formula & symmetry & system & measured & functional & remark & result \\
\hline
Li6Hf2O7 & C2/c & (001) biaxial strain, ε = -3% & - & DFT (PBE) & - & harmonic average of the effective mass of holes over crystal directions 1.201 mₑ; E_strain 17.24 meV per atom; ⟨σ∥⟩ (tension positive) -8.782 GPa \\
GeHf2O6 & C222 & - & - & vdW-DF-C09 & doubtful & harmonic average of the effective mass of holes over crystal directions 2.829 mₑ \\
K2TeI6 & Fm-3m & - & - & vdW-DF & doubtful & harmonic average of the effective mass of holes over crystal directions 0.880 mₑ \\
4H-SiC & P63mc & +2% biaxial strain in the (0001) plane, other dimensions held & unstrained SiC (4H, P63mc): hole mass = 1 m_e (300 K) & GFN1-xTB (tight binding) & - & harmonic average of the effective mass of holes over crystal directions 0.878 mₑ; E_strain 14.09 meV per atom; ⟨σ∥⟩ (tension positive) 9.573 GPa \\
Lu2Ge2O5 & P-3m1 & - & - & rVV10 & - & harmonic average of the effective mass of holes over crystal directions 2.010 mₑ \\
ordered GeS0.25Se0.75 & Pm & (001) biaxial strain, ε = -1% & - & DFT-LDA & - & harmonic average of the effective mass of holes over crystal directions 0.544 mₑ; E_strain 1.576 meV per atom; ⟨σ∥⟩ (tension positive) -1.224 GPa \\
In2GaAlS6 & P-6m2 & - & - & DFT-LDA & - & harmonic average of the effective mass of holes over crystal directions 0.764 mₑ \\
MgCd3S2Se2 & Amm2 & +2.4% biaxial strain in the (010) plane, other dimensions held & - & revPBE+D3(BJ) & - & harmonic average of the effective mass of holes over crystal directions 0.328 mₑ \\
Pb2HfSnO6 & Fm-3m & at p = 4.5 GPa & - & optB88-vdW & doubtful & harmonic average of the effective mass of holes over crystal directions 0.798 mₑ \\
tetragonal WO3 & P4/nmm & +4.5% [001]/[110] shear strain & - & WC & doubtful & harmonic average of the effective mass of holes over crystal directions 1.688 mₑ \\
Ga2AlSb3 & I-4m2 & - & - & DFT-LDA & - & harmonic average of the effective mass of holes over crystal directions 0.082 mₑ; VRH shear modulus G 33.74 GPa; isotropic Young's modulus in the Voigt–Reuss–Hill (VRH) scheme 84.34 GPa; C11 107.0 GPa; C12 21.39 GPa \\
LaScTe3 & P3m1 & at the lattice parameters of LaAlTe3 & - & PBE+D3(BJ) & - & harmonic average of the effective mass of holes over crystal directions 0.689 mₑ \\